Calculated properties

W (Fd$\bar{3}$m), (001) in-plane biaxial strain of +0.75% | r²SCAN | electronic density of states near the Fermi level (within about 0.2 eV): 1.351 states/eV per atom | E(ε) − E(0): 0.700 meV/atom | average of the two in-plane principal stresses (tension taken as positive): 1.068 GPa
hafnium titanium chromium silicide Hf$_{3}$TiCr$_{2}$Si$_{4}$ (Amm2), uniaxial ε_[100] = +2%, ε$_{⊥}$ = 0 | HSE06 | electronic density of states near the Fermi level (within about 0.2 eV): 0.321 states/eV per atom | E(ε) − E(0): 5.117 meV/atom | uniaxial stress (tension positive): 5.164 GPa